Q: What does PET-OMat-S (machine-learned potential) give for cubic RuCo (Pm-3m, No. 221)?
A: The volume per atom is 12.5 Å³ per atom.

Task: estimate the PET-OMAD-S (machine-learned potential) result for tetragonal Al5GaN6 (P4/mmm, No. 123).
Answer: volume per atom 8.5 Å³ per atom